DFT results

Task: estimate the r²SCAN ΔSCF on r²SCAN+rVV10 geometries result for a surface Ga atom (bonded to 3 N, and to O of the adsorbate; 0.1 Å above the adsorbate-free surface's top heavy atom) beside reacted H2O (split into OH (on Ga) and H (on N)) on clean (10-10) surface of GaN (adsorbate coverage of 1.01 per nm²) (remark: its lab check passed, but had no case like this; other products may be lower).
Answer: XPS chemical shift of Ga 2p3/2 from the substrate component 0.15 eV, Ga 2p3/2 CLS in the initial-state approximation, relative to the substrate peak -0.31 eV and core-hole screening contribution to the Ga 2p3/2 BE shift relative to the substrate signal 0.46 eV